Simulation summary

the second transition state in the aqueous cleavage of the Si-O bond of Si(OSiH3)F2-OSiH3 (a cluster model of SiO2) by HCl, 3 further explicit waters, etchant at 1 mol/L, its parts already together, associative path; at this point: Si-Cl forms and H transfer / B3LYP-D4/C-PCM / d(Si–O) for the bond to the leaving group: 1.781 angstrom / imaginary frequency (absolute value): 274 cm⁻¹ / length of the partially formed Si-Cl bond: 2.576 angstrom / angle between the incoming and leaving groups at the reaction center: 88 deg
single gas-phase pair of neutral Co and In atoms, classical trajectories on the repulsive branch of the lowest potential curve found, Co impinging on stationary In, laboratory impact energy / scalar-relativistic r²SCAN (remark: not checked against measurements) / nuclear stopping cross-section Sn(E) at E = 151 eV: 295 eV Å² / nuclear stopping cross-section Sn(E) at E = 454 eV: 551 eV Å² / nuclear stopping cross-section Sn(E) at E = 1513 eV: 983 eV Å² / nuclear stopping cross-section Sn(E) at E = 4540 eV: 1590 eV Å²
wurtzite aluminum nitride in P63mc, point defect Sn_Al, q = -1, without phonon-carrier scattering, orientational average / r²SCAN + T-matrix and Boltzmann transport (remark: this method missed its lab check on dopants that give free carriers; the defect's scattering is probably a little low; rough, as it's largely extrapolated to long waves) / κph (T = 300 K, n_def = 1 × 10²¹ cm⁻³): 24.4 W m⁻¹ K⁻¹
copper vacancy on the (311) face of fcc copper, bigger slab supercell, 165 atomic sites, without reconstruction / RPBE (remark: not checked against measurements) / ΔEf (bulk reference): 0.24 eV
gas-phase dissociative electron attachment e⁻ + HiPr-amd → (CH3)2CHNC(CH3)NH + iPr⁻, parent molecule: N,N'-diisopropylacetamidine / B2GP-PLYP-D3(BJ)//ωB97X-D3(BJ) (remark: not checked against measurements) / thermodynamic threshold (T = 0 K): 3.78 eV
clean Mo(110), reaction nPrCOOH → C4H7O2* + H* (by C-H scission; nPrCOOH = butanoic acid), surface cell area 1.12 nm², p = 10 Pa / transition-state theory on rev-vdW-DF2//r²SCAN+rVV10 (remark: this method missed its lab check on sticking probabilities; with estimated vibrations) / log10(k/s⁻¹) from the adsorbed state at 250 °C: 9.2
H_i in low-density a-InGaZnO4 (ρ = 5.24 g/cm³), 168-atom model no. 5, EF = E_CBM, chemical potential from ½H2 / DD-PBE0 (remark: a learned potential made the glass; the activation energy is too high, to judge by measurements) / E_form,min + E_mig (long-range), charge +1: 0.96 eV
NClBr2 → NBr2 + Cl (gas phase) / CCSD(T)//ωB97X-D3(BJ) (remark: not checked against measurements) / dissociation energy at 0 K: 1.59 eV
Hf0.5Zr0.5O2 (polar orthorhombic Pca2₁) doped with Gd on 6.25% of the cation sublattice and charge-balanced by vacancies on 1.56% of O sites, in-plane cell vectors of the polar phase's (111) plane scaled by -3% biaxial strain, own orientation of lowest energy, one special quasi-random Hf15Zr15Gd2O63 cell / DFT (PBEsol) (remark: not checked against measurements) / pseudocubic lattice parameter, shortest axis: 5.018 angstrom / intermediate pseudo-cubic cell parameter: 5.054 angstrom / longest pseudocubic lattice parameter: 5.186 angstrom
O vacancy in the near-interface region of a SiO2/Si3N4 heterostructure, z = 2.6 Å into a-SiO2 (z = 0 at interface 2), bonding neighbors: 2 Si / HISS (remark: one site in one model; a metastable level in HSE06; the same calculation in HSE06 missed its lab check) / (+1/0) charge transition level above the a-Si3N4 VBM: 0.56 eV
MgO in the rock-salt structure with Be occupying 2 of the 16 Mg sites in the cell, one SQS realization, (001) film biaxially strained by +2%, symmetry P1 / r²SCAN+rVV10 (remark: not checked against measurements) / average bond length dav of Be: 1.620 angstrom / minimum bond length around Be: 1.586 angstrom / Be effective coordination number: 3 / maximum displacement of beryllium atoms from their ideal sites: 0.84 angstrom / average bond length dav of Mg: 2.096 angstrom / minimum bond length around Mg: 1.998 angstrom
CH3NHCHCH2 adsorbed on Ru(0001) / r²SCAN+rVV10//rev-vdW-DF2 (remark: the same calculation in rev-vdW-DF2 missed its lab check on binding energies) / ΔG_ads (harmonic approximation, 200 °C, 10 Pa): -1.03 eV / ΔG_ads (harmonic approximation, 300 °C, 10 Pa): -0.74 eV / ΔG_ads (harmonic approximation, 400 °C, 10 Pa): -0.45 eV